First-principles data

r2SCAN+rVV10 run on α-cristobalite SiO2(101) surface with a coverage of 4.9 Cl/nm², etch step (*O)SiCl3 + HF(g) → *OH + SiCl3F(g) (HF breaking the last Si-O back bond; once the site has reacted with 2 HCl), 1.63 nm² cell finished: highest occupied level of the slab (after the step, with any gaseous product gone, relative to vacuum) = -8.51 eV, lowest unoccupied level of the slab (after the step, with any gaseous product gone, relative to vacuum) = -1.81 eV, change in the cell's outward dipole (after the step, with any gaseous product gone, from the surface before the step) = -0.10 e Å
r2SCAN+rVV10 run on β-Si3N4(0001) with 6.0 Cl and 6.0 NH per nm², etch step (*N)2(*NH)SiCl + HF(g) + HF(g) → (*N)2SiClF + *NH2 + HF(g) (HF breaking the Si-N back bond (to *NH), with a second HF as the proton's relay), 1.50 nm² cell (remark: one edge is a state of the slab's back; the path runs on past a lower adduct) finished: highest occupied level of the slab (after the step, with any gaseous product gone, relative to vacuum) = -6.56 eV, lowest unoccupied level of the slab (after the step, with any gaseous product gone, relative to vacuum) = -1.97 eV
r2SCAN+rVV10 run on (110)-oriented germanium in which every top surface atom carries one H atom, etch step (*Ge)(*GeH)2Ge• + SF4(g) → (*Ge)(*GeH)2GeF + SF3(g) (the dangling bond taking F from SF4), 1.36 nm² cell (remark: a structure isn't fully relaxed; its k-points omit Γ, so the gap may be too wide) finished: highest occupied level of the slab (after the step, with any gaseous product gone, relative to vacuum) = -5.18 eV, lowest unoccupied level of the slab (after the step, with any gaseous product gone, relative to vacuum) = -3.05 eV
r2SCAN+rVV10 run on (111)-oriented silicon in which every top surface atom carries one Cl atom, etch step (*Si)3SiCl + H2O(g) → (*Si)2SiCl(OH) + *SiH (H2O breaking the Si-Si back bond), 1.15 nm² cell (remark: its k-points omit Γ, so the gap may be too wide) finished: highest occupied level of the slab (before the step, relative to vacuum) = -6.03 eV, lowest unoccupied level of the slab (before the step, relative to vacuum) = -4.71 eV
r2SCAN+rVV10 run on 4H-SiC(0001), with one H on each top Si atom, etch step (*C)SiF3 + HF(g) + H2O(g) → *CH + H2O(g) + SiF4(g) (HF breaking the last Si-C back bond, with H2O as the proton's relay; once the site has reacted with 2 HF), 0.98 nm² cell (remark: may include the relief of strain in an etched pit; on the hexagonally stacked one of this polytype's two terraces) finished: highest occupied level of the slab (after the step, with any gaseous product gone, relative to vacuum) = -6.03 eV, lowest unoccupied level of the slab (after the step, with any gaseous product gone, relative to vacuum) = -3.24 eV, change in the cell's outward dipole (after the step, with any gaseous product gone, from the surface before the step) = 0.24 e Å
r2SCAN+rVV10 run on hydroxylated α-Al2O3(0001), with 15.3 bridging OH per nm², reaction O-AlH2(NMe3)* + H2O → O-AlH(OH)(NMe3)* + H2 (co-reactant's ligand exchange; following O-H* + AlH3(NMe3) → O-AlH2(NMe3)* + H2; the grafted Al is bonded to one O and one OH of the surface), 1.37 nm² cell finished: highest occupied level of the slab (before the step, relative to vacuum) = -5.55 eV, lowest unoccupied level of the slab (before the step, relative to vacuum) = -0.54 eV, change in the cell's outward dipole (at the transition state, from the surface before the step) = -0.01 e Å
r2SCAN+rVV10 run on hydroxylated monoclinic HfO2(001), with 7.6 bridging OH per nm², reaction O-H* + O-SiH3* → (O)2SiH2* + H2 (later ligand exchange; following O-H* + SiH3(NiPr2) → O-SiH3* + HNiPr2; the grafted Si is bonded to one O of the surface), 1.06 nm² cell finished: highest occupied level of the slab (before the step, relative to vacuum) = -7.21 eV, lowest unoccupied level of the slab (before the step, relative to vacuum) = -2.42 eV
r2SCAN+rVV10 run on Si0.5Ge0.5(100) with each Si–Ge dimer capped by OH at Si and H at Ge, alternating sides along the row, etch step (*Ge)2(*GeH)Si(OH) + HF(g) → (*Ge)(*GeH)SiF(OH) + *GeH (HF breaking the Si-Ge back bond), at the Si that starts bonded to O at 1.66, Ge at 2.38, Ge at 2.39 and Ge at 2.46 Å, whose 2.38 Å bond breaks, 1.22 nm² cell (remark: its k-points omit Γ, so the gap may be too wide; one random arrangement of the alloy) finished: highest occupied level of the slab (before the step, relative to vacuum) = -4.72 eV, lowest unoccupied level of the slab (before the step, relative to vacuum) = -3.23 eV